{"formula": "B20 manganese silicide", "case": "(001) slab, 8.9 Å thick", "xc": "BLYP", "remark": "doubtful: it includes the strain energy of another functional's geometry", "specific surface energy [J/m2]": 1.40}
{"formula": "rock-salt ZrN", "sg": "Fm-3m", "case": "(001) surface, 6.9 Å film", "xc": "vdW-DF", "remark": "doubtful: it includes the strain energy of another functional's geometry", "specific surface energy [J/m2]": 1.45}
{"formula": "germanium", "sg": "P6_3/mmc", "case": "(0001) slab, 12.0 Å thick", "xc": "SCAN", "remark": "doubtful: it includes the strain energy of another functional's geometry", "specific surface energy [J/m2]": 0.42, "experiment": "Ge (Fd-3m): surface energy = 1.06 J/m² ({111} implied)"}
{"formula": "galena (lead monosulfide)", "case": "(001) slab, 14.8 Å thick", "xc": "MACE-MPA-0 (machine-learned potential)", "specific surface energy [J/m2]": 0.20}
{"formula": "AlGaS3", "sg": "Cm", "case": "(010) slab, 5.4 Å thick", "xc": "PBE+D3(BJ)", "remark": "doubtful: it includes the strain energy of another functional's geometry", "specific surface energy [J/m2]": 0.50}
{"formula": "rutile germanium(IV) oxide", "case": "(100) slab, 9.0 Å thick", "xc": "SevenNet-l3i5 (machine-learned potential)", "specific surface energy [J/m2]": 0.79}
{"formula": "AuPt", "sg": "R-3m", "case": "(11-20) slab, 7.0 Å thick", "xc": "GGA-PBEsol", "specific surface energy [J/m2]": 1.80}
{"formula": "cesium aluminum bromide", "sg": "Pnma", "case": "(001) slab, 15.4 Å thick", "xc": "GGA-PBE", "specific surface energy [J/m2]": 0.03}
{"formula": "Co2PtSi6", "sg": "Immm", "case": "(001) slab, 11.4 Å thick", "xc": "GGA-PBE", "remark": "doubtful: it includes the strain energy of another functional's geometry", "specific surface energy [J/m2]": 1.75}
{"formula": "PdRb2C2", "sg": "P-3m1", "case": "(11-20) slab, 10.7 Å thick", "xc": "GGA-PBE", "remark": "doubtful: it includes the strain energy of another functional's geometry", "specific surface energy [J/m2]": 0.30}
{"formula": "iron hemiboride", "sg": "I4/mcm", "case": "(101) slab, 7.9 Å thick", "xc": "MACE-MPA-0 (machine-learned potential)", "specific surface energy [J/m2]": 2.74}
{"formula": "dimanganese boride", "sg": "I4/mcm", "case": "(101) slab, 4.8 Å thick", "xc": "BLYP", "remark": "doubtful: it includes the strain energy of another functional's geometry", "specific surface energy [J/m2]": 2.87}
{"formula": "MgCd3O4", "sg": "Amm2", "case": "(010) surface, 8.7 Å film", "xc": "optB88-vdW", "remark": "doubtful: it includes the strain energy of another functional's geometry", "specific surface energy [J/m2]": 2.06}
{"formula": "Sc3In2N5", "sg": "C2/m", "case": "(100) surface, 4.6 Å film", "xc": "LDA", "remark": "doubtful: it includes the strain energy of another functional's geometry", "specific surface energy [J/m2]": 2.53}
{"formula": "TiZrN2", "sg": "R-3m", "case": "(11-20) slab, 4.7 Å thick", "xc": "GGA-PBEsol", "specific surface energy [J/m2]": 2.96}
{"formula": "PtIrSi2", "sg": "Pmn2_1", "case": "(100) slab, 5.3 Å thick", "xc": "LDA", "specific surface energy [J/m2]": 2.22}